{"formula": "AgNaSnTe2", "sg": "P4/nmm, #129", "xc": "HSEsol", "E_f [eV/atom]": -0.5}
{"formula": "Cu2GdMnO6", "sg": "C2/m, #12", "xc": "DFT (r2SCAN)", "E_f [eV/atom]": -1.8}